DFT results

DFT-r2SCAN predicts that hexagonal RhSm2Ge3 (P6/mmm, #191) has a cell volume per atom of 21.1 Å^3/atom.

DFT-r2SCAN predicts that the orthorhombic IrFeMg (101) surface (Imma, #74) has a surface energy γ of 1.61 J m⁻².